baddeleyite (O₂Zr), Ta-on-Zr substitution (TaZr), charge 0, spin 1/2, about C1 symmetry, nucleus: Zr with 7 O at 2.05 to 2.28 Å, 3.44 Å from the atom with the most spin by DD-PBE0 on HSE06 geometries → Voronoi spin population of the atom 0.013 electrons